First-principles data

compound & theory & remark & result \\
\hline
amorphous Ge$_{40}$Te$_{34}$Se$_{26}$ (at.%) & r2SCAN+rVV10 & a learned potential made the glass & mass per unit volume 5.012 g cm⁻³; Young modulus 21.9 GPa; average coordination number 2.81; average bond length 2.563 Å; formation energy relative to the pure elements -0.0395 eV/atom \\
amorphous La$_{0.48}$Si$_{0.47}$Ti$_{0.05}$O$_{0.88}$N$_{0.587}$ & r²SCAN & a learned potential made the glass & energy of formation (E$_{form}$) -2.551 eV/atom \\
amorphous Si58Al37Zr5 oxide & r2SCAN with HSE06's shift & a learned potential made the glass & theoretical Tauc-plot optical bandgap 5.83 eV; refractive index at 633 nm 1.576 \\
amorphous Zr$_{0.75}$Hf$_{0.25}$O$_{1.687}$N$_{0.209}$ & r2SCAN+rVV10 & a learned potential made the glass & mass per unit volume 6.579 g cm⁻³; Young modulus 148 GPa; average cation coordination number 6.40; average bond length 2.134 Å; formation energy relative to the pure elements -3.43 eV/atom \\
amorphous (HfO$_2$)$_{0.75}$(Sc$_2$O$_3$)$_{0.087}$(TiO$_2$)$_{0.163}$ & r2SCAN+rVV10 & a learned potential made the glass & mass per unit volume 7.827 g cm⁻³; Young modulus 135 GPa; average cation coordination number 6.22; average bond length 2.082 Å; formation energy relative to the pure elements -3.68 eV/atom \\
amorphous As26Se45Te29 & r2SCAN with HSE06's shift & a learned potential made the glass; this method failed a lab check: Tauc gap, between like materials & theoretical Tauc-plot optical bandgap 1.05 eV \\
amorphous (Al$_2$O$_3$)$_{0.527}$(GeO$_2$)$_{0.305}$(ZrO$_2$)$_{0.168}$ & r2SCAN+rVV10 & a learned potential made the glass & mass per unit volume 3.843 g cm⁻³; Young modulus 130 GPa; average cation coordination number 4.83; average bond length 1.859 Å; formation energy relative to the pure elements -2.94 eV/atom \\
amorphous Ge37As16S25Se22 & r2SCAN+rVV10 & a learned potential made the glass & mass per unit volume 4.114 g cm⁻³; Young modulus 28.5 GPa; average coordination number 2.90; average bond length 2.383 Å; formation energy relative to the pure elements -0.132 eV/atom \\